Li2NaSb (Fm-3m); hybrid DFT (HSE06); computed widest gap near the Fermi level 1.227 eV; computed gap between filled and empty levels 1.227 eV
CdAt2 (P-3m1), sheet, 1 layer; r2SCAN+D3(BJ); cleavage energy 0.21 J/m²
ordered InGaS0.5Te2.5(010) slab (Cm), 4.2 Å film; hybrid DFT (HSE06); electron affinity 4.08 eV
IrRu3(10-10) slab (P63/mmc), 9.3 Å film; DFT (r2SCAN); surface energy 3.20 J/m²
As3La4Se (P2/c), neutral selenium vacancy (V_Se), 32-atom cell; DFT-LDA; density of states within about 0.4 eV of the Fermi level 0.361 states/eV per atom
Fe3Si4 (C2/m), (010) surface, 5.4 Å film; DFT (PBEsol); surface energy 2.19 J/m²
AuCa2Ir2Ru (C2/m); PET-OMat-S (machine-learned potential) (remark: doubtful: the cell and its end members may not have kept one structure); energy of mixing from CaIrAu and CaIrRu in the Imma structure 0.436 meV/atom
LaBiO2IBr (Imm2); evGW0@r2SCAN; computed band gap 3.36 eV
PtSi2Y3Zn3 (P-62m); DFT (r2SCAN); volume 19.2 Å³ per atom
Au2SbSn(11-20) slab (R-3m), 6.1 Å film; DFT (PBEsol); work function 4.69 eV
Ru4Sb3AsS4 (P1); GW (G0W0 from PBE); computed band gap 1.34 eV
Cd5S2Se3 (C2), (100) surface, 14.2 Å film; r2SCAN+rVV10; computed smallest direct gap 1.140 eV
Al4NP3 (R3m), As substituting for P (site 3 of 3), 1 in 12; r2SCAN+rVV10; computed widest gap near the Fermi level 0.717 eV; computed gap between filled and empty levels 0.717 eV
Hf3Si2 (P4/mbm), Ni substituting for Hf (4-fold site), 1 in 18; hybrid DFT (HSE06) (remark: doubtful: it includes the strain energy of another functional's geometry); substitution energy 1.60 eV
Pb5Sn3S8 (Pmm2), neutral Sn-on-Pb antisite (site 1 of 4), 32-atom cell, from the pure elements; DFT (r2SCAN); defect formation energy 0.55 eV
Ag3BrI2 (Imm2), (010) surface, 13.5 Å film; DFT-LDA (remark: doubtful: it includes the strain energy of another functional's geometry); surface energy 0.13 J/m²
ordered Zn0.375Cd0.625S (Pm); SevenNet-l3i5 (machine-learned potential); energy of formation -0.70 eV per atom
ScTi3 (Pmmn), (001) surface, 15.7 Å film; HISS (remark: doubtful: it includes the strain energy of another functional's geometry); surface energy 1.81 J/m²
AlAu2Ti (Fm-3m), copper substitutional on gold (Cu_Au), 1 in 16; DFT (r2SCAN); lattice constant a 6.392 Å; mean distance from the doped site to its 8 nearest neighbours 2.762 Å; change in volume per atom -0.904 %
GeNi2 (P63/mmc), palladium substitutional on nickel (Pd_Ni) (11-fold site), 1 in 24; DFT (PBEsol); density of states within about 0.4 eV of the Fermi level 0.574 states/eV per atom
cubic AsIn (F-43m), sodium substitutional on indium (Na_In), 1 in 16; DFT-LDA (remark: doubtful: it includes the strain energy of another functional's geometry); substitution energy 1.74 eV
Bi4Sb2S2Te7 (P1), sheet, 2 layers; HSE06+D3(BJ) (remark: doubtful); ionization potential 5.65 eV
NbRuFePt (Pmmm); DFT (r2SCAN); lattice constant a 3.723 Å; lattice constant b 3.829 Å; lattice constant c 4.091 Å
CaNb2O6 (C2/m), neutral O vacancy (site 1 of 3), 36-atom cell; DFT (PBEsol); largest shift of a host atom 0.317 Å